{"formula": "Pb₈S₂Se₃Te₃", "sg": "Pmm2", "case": "+2% axial strain in the [001] direction", "xc": "r²SCAN+rVV10", "remark": "doubtful", "hole mass (harmonic mean over directions) [m_e]": 0.289}
{"formula": "CsF₃Hf", "sg": "Pm-3m", "xc": "DFT-PBEsol", "density of states within about 0.2 eV of the Fermi level [states/eV per atom]": 0.822, "elastic constant C11 [GPa]": 132.7, "elastic constant C12 [GPa]": 41.59, "elastic constant C44 [GPa]": -13.81}
{"formula": "B₃Eu₂Fe₁₇", "sg": "R-3m", "xc": "PBE+U", "lattice constant a [Å]": 8.836, "lattice constant c [Å]": 12.47}
{"formula": "cubic AsGa", "case": "(110) plane strained biaxially by +2%, remaining dimensions unchanged", "xc": "MACE-MPA-0 (machine-learned potential)", "energy relative to the unstrained cell [meV/atom]": 8.441, "mean in-plane stress, positive in tension [GPa]": 2.699}